First-principles data

anatase HfO₂ was studied in DFT (PBE), where its energy relative to the Pca21 structure equals -34.59 meV/atom.